Task: estimate the the RPA on a reaction (on r2SCAN's orbitals) result for Sr$_{2}$CaH$_{6}$ in P$\bar{6}$2m (reaction: release_H2).
Answer: RPA decomposition energy per H$_{2}$ released 1.92 eV per molecule

Task: estimate the the RPA on a reaction (on r2SCAN's orbitals) result for Li$_{2}$PdH$_{2}$ in I4/mmm.
Answer: RPA decomposition energy per H$_{2}$ released 0.66 eV per molecule